Calculated properties

BiIn₂S₆Sb (Pm) by DFT-PBEsol (remark: doubtful) -> conventional unit-cell parameter β 90.61 degrees
C₂LiSe₂ (C2/m) by hybrid DFT (HSE06) (remark: doubtful: two programs disagree under PBEsol) -> conventional unit-cell parameter β 101.9 degrees
AgAu₄Hf (C2/m) by DFT-PBEsol (remark: doubtful: the cell's symmetry or starting geometry may have kept it from a lower structure) -> conventional unit-cell parameter β 90.29 degrees
InSbSe₃ (P2₁/m) by DFT-PBEsol (remark: doubtful) -> conventional unit-cell parameter β 90.89 degrees
Cd3AsBr3 (Pm) by DFT (r2SCAN) (remark: doubtful: two programs disagree under PBEsol) -> conventional unit-cell parameter β 93.75 degrees